DFT results

According to rMS-RPBEl, orthorhombic Ta₄Nb₃WIr₂ in Amm2 (remark: doubtful: it includes the strain energy of another functional's geometry) has a formation energy referenced to the I4/mmm phases of Ta₂W₂Ir and Ta₂Nb₂Ir of -19.11 meV/atom.

According to r²SCAN+rVV10+SOC, orthorhombic Ta₄NbW₃Ir₂ in Amm2 (remark: doubtful: it includes the strain energy of another functional's geometry) has a formation energy referenced to the I4/mmm phases of Ta₂W₂Ir and Ta₂Nb₂Ir of -19.31 meV/atom.

According to LDA, orthorhombic Ta₂NbWIr in Fmm2 (remark: doubtful: it includes the strain energy of another functional's geometry) has a formation energy referenced to the I4/mmm phases of Ta₂W₂Ir and Ta₂Nb₂Ir of -24.72 meV/atom.